Computed values

Lu2C3N6 [R32] (+2.25% biaxial strain in the (10-10) plane, other dimensions held) was studied in HISS, where its calculated smallest direct gap equals 5.495 eV.